Computed values

compound, method, remark, result
RhCl(PF3)* dissociation into RhCl* and PF3* on Rh(100), harmonic transition-state theory on RPBE//rev-vdW-DF2, an earlier saddle may be higher, "decadic logarithm of the forward rate coefficient in s⁻¹ at 200 °C 8.9; decadic logarithm of the forward rate coefficient in s⁻¹ at 300 °C 9.5; decadic logarithm of the forward rate coefficient in s⁻¹ at 400 °C 9.9; log10 of the reverse rate coefficient in s⁻¹ per surface site at 300 °C, for unit coverages of the reacting species 6.8"
reaction Mo(CH2CHCH2)Cp(CO)2* + O* → Mo(CH2CHCH2)Cp(CO)* + CO2* on Mo(111), harmonic transition-state theory on r2SCAN+rVV10//rev-vdW-DF2, "the same calculation in rev-vdW-DF2 missed its lab check on barriers; the barrier may be far too high, as the path may not begin at the reactant's lowest pose; only an estimate, as no saddle converged", "log10 of the forward rate constant in s⁻¹ at 200 °C, per site at unit coverages -7.6; log10 of the forward rate constant in s⁻¹ at 300 °C, per site at unit coverages -3.7; log10 of the forward rate constant in s⁻¹ at 400 °C, per site at unit coverages -1.0"